Calculated properties

We ran PBEsol on trigonal Ga5BN6 [P3m1] and found that its me* is 0.21 m_e.